PBEsol predicts that SnGeSi4N8 [Pm] has a length of lattice vector a of 7.827 Å, a unit-cell parameter b of 3.014 Å, a unit-cell parameter c of 7.959 Å, a mass density of 4.217 g/cm3, an avg. NN distance rNN of 1.760 Å and a lattice angle β of the conventional cell of 119.3 deg. r²SCAN gives AlIn5As6 [Cm] (+3% strain applied along the [100] axis) a length of lattice vector a of 22.37 Å, a unit-cell parameter b of 4.262 Å, a unit-cell parameter c of 7.344 Å, a mass density of 5.217 g/cm3, an avg. NN distance rNN of 2.592 Å and a shortest In–neighbor distance in the first coordination shell of 2.619 Å.